Computed values

At the B2GP-PLYP-D3(BJ)//ωB97X-D3(BJ) level, gaseous SiFClBr2 (name: dibromochlorofluorosilane) (remark: not checked against measurements) shows an AEA of 0.96 eV and a vertical electron detachment energy of the anion of 2.81 eV.
According to ωB97X-D3(BJ), the transition state of the gas-phase ligand exchange MoO2Br2 + SiH(CH3)3 → MoH(O)2Br + SiBr(CH3)3 (singlet path) has a modulus of the imaginary frequency ω‡ of 161 cm⁻¹, a Mo–Si distance for the extra bond between the two reactants of 3.25 angstrom, a Mo–Si Mayer BO (additional inter-reactant bond) of 0.16 and a Hirshfeld group charge Q of the atoms originating from the first reactant of -0.16 e.